When an O atom (bonded to 1 In and 2 Ga; 2.62 Å from the defect) at an O vacancy holding one H (charge -1; as H on metal; the missing O was bonded to 1 In, 1 Ga and 2 Zn; nearest metals Ga at 2.0 Å, In at 2.1 Å, Zn at 2.3 Å, Zn at 2.4 Å and In at 3.6 Å) in InGaZnO4 with an amorphous structure is calculated with HSE06 on r2SCAN geometries (remark: such values missed their lab check; a learned potential made the glass; it may ionize in a larger cell; metals trap two of the electrons, and in HSE06 such forms are almost never as stable as charge +1), the ¹⁷O NMR quadrupolar coupling parameter C_Q is 5.42 MHz.